Computed values

When Ca6Te5 (calcium telluride) (C2/m) is calculated with r2SCAN+rVV10, the modulus of rigidity (G) is 23.5 GPa, the tensile modulus is 57.9 GPa, the Poisson ratio (ν) is 0.23, the ρ_calc is 3.93 g/cc, the bulk modulus of elasticity is 35.7 GPa and the universal anisotropy index A^U is 0.40.
We ran r²SCAN on ScTi2PtN (scandium titanium platinum nitride) (I4/mcm) and found that its modulus of rigidity (G) is 100 GPa, its tensile modulus is 255 GPa, its Poisson ratio (ν) is 0.27, its ρ_calc is 8.05 g/cc, its bulk modulus of elasticity is 189 GPa and its universal anisotropy index A^U is 0.03.
When ZrAgInSn intermetallic (Pmmm) is calculated with r²SCAN, the modulus of rigidity (G) is 39.2 GPa, the tensile modulus is 103 GPa, the Poisson ratio (ν) is 0.32, the ρ_calc is 8.56 g/cc, the bulk modulus of elasticity is 94.7 GPa and the universal anisotropy index A^U is 0.27.
When C16H20Cl2NiO10 (P-1) is calculated with r2SCAN+rVV10, the modulus of rigidity (G) is 6.7 GPa, the tensile modulus is 17.6 GPa, the Poisson ratio (ν) is 0.31, the ρ_calc is 1.75 g/cc, the bulk modulus of elasticity is 13.4 GPa and the universal anisotropy index A^U is 5.7.
We ran r²SCAN on AgC4Mg3O12 (C2) and found that its modulus of rigidity (G) is 53.1 GPa, its tensile modulus is 136 GPa, its Poisson ratio (ν) is 0.28, its ρ_calc is 3.46 g/cc, its bulk modulus of elasticity is 98.4 GPa and its universal anisotropy index A^U is 1.1.
When Hf3PtAu2Zn3 intermetallic (P-62m) is calculated with r²SCAN, the modulus of rigidity (G) is 50.7 GPa, the tensile modulus is 137 GPa, the Poisson ratio (ν) is 0.35, the ρ_calc is 13.8 g/cc, the bulk modulus of elasticity is 152 GPa and the universal anisotropy index A^U is 1.7.
When Fe3Co intermetallic (P-1) is calculated with r²SCAN, the modulus of rigidity (G) is 102 GPa, the tensile modulus is 261 GPa, the Poisson ratio (ν) is 0.28, the ρ_calc is 8.20 g/cc, the bulk modulus of elasticity is 197 GPa and the universal anisotropy index A^U is 0.46.
We ran r²SCAN on LaPtGa4 intermetallic (Cmcm) and found that its modulus of rigidity (G) is 47.0 GPa, its tensile modulus is 120 GPa, its Poisson ratio (ν) is 0.28, its ρ_calc is 8.76 g/cc, its bulk modulus of elasticity is 89.7 GPa and its universal anisotropy index A^U is 0.32.
We ran r²SCAN on TiFe2P2 (titanium iron phosphide) (P-3m1) and found that its modulus of rigidity (G) is 67.0 GPa, its tensile modulus is 170 GPa, its Poisson ratio (ν) is 0.27, its ρ_calc is 5.41 g/cc, its bulk modulus of elasticity is 120 GPa and its universal anisotropy index A^U is 0.56.
When SrCu2Ag3 intermetallic (P6/mmm) is calculated with r²SCAN, the modulus of rigidity (G) is 29.2 GPa, the tensile modulus is 78.0 GPa, the Poisson ratio (ν) is 0.34, the ρ_calc is 7.72 g/cc, the bulk modulus of elasticity is 78.5 GPa and the universal anisotropy index A^U is 0.05.
When TiAu4Zn3 intermetallic (P4/mmm) is calculated with r²SCAN, the modulus of rigidity (G) is 23.2 GPa, the tensile modulus is 65.8 GPa, the Poisson ratio (ν) is 0.42, the ρ_calc is 13.4 g/cc, the bulk modulus of elasticity is 138 GPa and the universal anisotropy index A^U is 11.
When LiGdSe2 (lithium gadolinium selenide) (R-3m) is calculated with r²SCAN, the modulus of rigidity (G) is 25.1 GPa, the tensile modulus is 62.9 GPa, the Poisson ratio (ν) is 0.25, the ρ_calc is 5.64 g/cc, the bulk modulus of elasticity is 41.9 GPa and the universal anisotropy index A^U is 0.64.
We ran r2SCAN+rVV10 on C22H24CuN6O10 (P-1) and found that its modulus of rigidity (G) is 5.7 GPa, its tensile modulus is 15.6 GPa, its Poisson ratio (ν) is 0.36, its ρ_calc is 1.68 g/cc, its bulk modulus of elasticity is 17.5 GPa and its universal anisotropy index A^U is 3.4.
When ZrNb5 intermetallic (Cmmm) is calculated with r²SCAN, the modulus of rigidity (G) is 24.9 GPa, the tensile modulus is 70.9 GPa, the Poisson ratio (ν) is 0.42, the ρ_calc is 8.21 g/cc, the bulk modulus of elasticity is 153 GPa and the universal anisotropy index A^U is 3.1.
We ran r²SCAN on Ti5RuRh4 intermetallic (P4/mmm) and found that its modulus of rigidity (G) is 40.8 GPa, its tensile modulus is 115 GPa, its Poisson ratio (ν) is 0.41, its ρ_calc is 8.51 g/cc, its bulk modulus of elasticity is 210 GPa and its universal anisotropy index A^U is 4.5.
When C6H3OP (Pnma) is calculated with r2SCAN+rVV10, the modulus of rigidity (G) is 5.6 GPa, the tensile modulus is 14.5 GPa, the Poisson ratio (ν) is 0.28, the ρ_calc is 1.37 g/cc, the bulk modulus of elasticity is 10.8 GPa and the universal anisotropy index A^U is 2.4.